Simulation summary

formula; symmetry; system; method; remark; result; measured
triclinic Al5CoRh2W2; P-1, No. 2; P-1 ordering; HSE; doubtful: it includes the strain energy of another functional's geometry; energy relative to the C2/m ordering 2.113 meV atom⁻¹; -
hexagonal Pt2Te; P63/mmc, No. 194; -; SevenNet-l3i5 (machine-learned potential); -; E_f -0.17 eV/atom; -
β-GaS; P63/mmc; +0.75% uniaxial strain along [11-20]; HSE06+D3; -; calculated energy band gap 2.48 eV; unstrained GaS (P63/mmc): band gap = 2.5 eV
monoclinic AgCuSe4Y2; Pm, No. 6; -2.4% biaxial strain parallel to (001); r²SCAN; -; "cell length a 6.441 angstrom; lattice constant b 4.050 angstrom; unit cell dimension c 7.365 angstrom; calculated density 5.749 g/cc; mean nearest-neighbour distance 2.548 angstrom; distance from silver to the closest atom in its first coordination shell 2.549 angstrom"; -